Simulation summary

[r2SCAN+rVV10] Bi2AuK3 (No. 15): theoretical smallest direct gap including spin–orbit coupling (SOC) = 0.82 eV
[HSE06] ZnInAlTe2Se2 (C2): theoretical E_gap = 1.88 eV
[GW (G0W0@r2SCAN)] Cd2V2O7 (C2/m): theoretical E_gap = 4.35 eV
[r2SCAN] HgCa2 (No. 62): elastic constant C44 = 18.0 GPa, elastic constant C55 = 12.0 GPa, elastic constant C66 = 24.6 GPa
[r2SCAN+U] o-MnLuO3: EFG V_zz (Lu) = -17.5 ×10²¹ V/m², Lu quadrupolar asymmetry parameter η_Q = 0.23, Lu quadrupolar coupling magnitude = 1478 MHz, highest ν_NQR(Lu) = 315 MHz, EFG V_zz (Mn) = -1.14 ×10²¹ V/m², Mn quadrupolar asymmetry parameter η_Q = 0.42
[HSE06] SmV2O6(IO3) (Pbcm) (remark: 4f levels left out): theoretical lowest direct bandgap = 3.90 eV, theoretical E_g^SOC = 3.85 eV, theoretical smallest direct gap including spin–orbit coupling (SOC) = 3.90 eV
[r2SCAN] IrAc2LiO6 (No. 14): Bader volume averaged over Li sites = 2.8 Å³, Bader volume averaged over Ac sites = 20.1 Å³, Bader volume averaged over Ir sites = 10.7 Å³, Bader volume averaged over O sites = 12.3 Å³
[r2SCAN+rVV10] TaP2Se6 (No. 146): occupation n_5d per Ta atom = 3.7, centroid of the occupied Ta 5d PDOS (E_F = 0) = -3.62 eV, occupation n_3p per P atom = 3.0, occupation n_4p per Se atom = 4.3, centroid of the occupied Se 4p PDOS (E_F = 0) = -3.54 eV